1. monoclinic Tl2PdHgCl6 (C2/m), shear strain of +4.5% between the [001] and [010] directions: DFT-r2SCAN strain energy Es 1.407 meV/atom, τ 0.345 GPa
2. tetragonal Zn3S2Se (I-4m2), (100)-plane biaxial strain: -0.5%: BLYP+D3(BJ) strain energy Es 0.478 meV/atom, mean in-plane normal stress in the tension-positive convention -0.717 GPa
3. monoclinic diindium trisulfide (C2/m), (001) biaxial strain, ε∥ = +3%, ε⊥ = 0: PET-OMat-S+D3(BJ) (machine-learned potential) strain energy Es 13.52 meV/atom, mean in-plane normal stress in the tension-positive convention 2.938 GPa
4. tetragonal BaPt2As (I-42d), uniaxial strain ∥ [110]: -3%: HISS strain energy Es 2.436 meV/atom, uniaxial tensile stress (negative in compression) -0.953 GPa
5. ScCo4Zn (F-43m), +3% uniaxial strain along [111]: PET-OMat-S (machine-learned potential) strain energy Es 5.216 meV/atom, uniaxial tensile stress (negative in compression) 4.293 GPa
6. tetragonal AgHg2GaS4 (I-42m), (001)-plane biaxial strain: -1%: DFT-PBEsol strain energy Es 0.772 meV/atom, mean in-plane normal stress in the tension-positive convention -0.540 GPa
7. tetragonal PdNiGe (P4/nmm), (110)-plane biaxial strain: -0.75%: PET-OMAD-S (machine-learned potential) strain energy Es 1.517 meV/atom, mean in-plane normal stress in the tension-positive convention -2.438 GPa
8. AlN (Fm-3m), -1.5% biaxial strain in the (111) plane: N12 strain energy Es 8.905 meV/atom, mean in-plane normal stress in the tension-positive convention -11.96 GPa
9. monoclinic Ba2BiTaO6, uniaxial strain ∥ [001]: +2%: DFT-r2SCAN strain energy Es 3.302 meV/atom, uniaxial tensile stress (negative in compression) 3.380 GPa
10. Be2C3 (Pnnm), +1.2% uniaxial strain along [010]: PET-OMAD-S (machine-learned potential) strain energy Es 0.842 meV/atom, uniaxial tensile stress (negative in compression) 2.803 GPa
11. InGa3P3Sb (R3m), +0.5% biaxial strain in the (0001) plane: GFN1-xTB (tight binding) strain energy Es 0.512 meV/atom, mean in-plane normal stress in the tension-positive convention 0.657 GPa
12. Hf4TaW3Si4 (I-42m), -1.5% biaxial strain in the (001) plane: HISS strain energy Es 11.02 meV/atom, mean in-plane normal stress in the tension-positive convention -7.243 GPa